DFT results

Compound; Symmetry; Theory; Heat of formation [eV per atom]; experiment
WTl2O4; P-3m1; r2SCAN; -1.75; WTl2O4 (phase not stated): formation enthalpy = -1.716 eV/atom (298 K)